Computed values

- Re2P [Pnma], (101) face: RPBE DFT-RPBE NH3 dissociation barrier relative to the adsorbed molecule 1.27 eV, activation barrier Ea for dissociating gaseous NH3 on the surface, calculated with the RPBE functional 0.44 eV, E_ads(dissociated NH3, adjacent fragments, RPBE) -0.91 eV, ETS for NH3 dissociation in RPBE 0.44 eV, ΔE_ads of undissociated NH3 at the RPBE level -0.83 eV
- Sr2Pb2Ti3O10 [Fmm2]: r²SCAN+rVV10 net magnetization 0.00 μ_B/atom
- CaRuSi [P4/nmm]: r²SCAN+rVV10 net magnetization 0.00 μ_B/atom
- K3GaV2O8 [P-3m1]: HSE06 hybrid DFT calculated band gap 4.97 eV
- NbSiSb [Pnma]: r2SCAN meta-GGA calculated band gap 0.00 eV
- Ba2YNbO6 [Fm-3m], (100) surface: r2SCAN meta-GGA surface energy γ 1.09 J/m2
- Tl3SbO3 [P213]: HSE06 hybrid DFT calculated smallest direct gap 2.36 eV
- LiMg2InO4 [Cmmm]: r2SCAN meta-GGA crystallographic density Dx 4.85 g/cm^3, cohesive energy per atom 4.76 eV per atom
- SrNi2Si2 [I4/mmm], (103) face, no spin: r2SCAN meta-GGA surface energy γ 0.97 J/m2
- AcPtP [P213]: r2SCAN meta-GGA crystallographic density Dx 10.92 g/cm^3, decomposition energy ΔEd (compound minus competing phases) 98 meV per atom, cohesive energy per atom 5.59 eV per atom
- sodium–oxygen pair in a film of Al9Ga8In19N36 that is 25 nm thick: VASP (HSE06 on PBE+U geometries) trap energy measured from the top of the valence band 1.107 eV, energy barrier for electron capture 0.0553 eV, base-10 logarithm of the SRH lifetime τ_SRH -9.06 s
- corderoite (Hg3S2Cl2) [I213]: r2SCAN meta-GGA net magnetization 0.00 μ_B/atom